{"compound": "La4BiSb", "space_group": "I4mm", "method": "PET-MAD-S 1.6 (machine-learned potential)", "remark": "without LO-TO splitting", "highest-frequency Γ mode without LO–TO splitting [cm-1]": 117}